Calculated properties

compound; space group; method; computed band gap E_g [eV]
AgAsS; Pnma; HSE06 hybrid DFT; 0.6
HfSeS; P-3m1, No. 164; r2SCAN meta-GGA; 0.7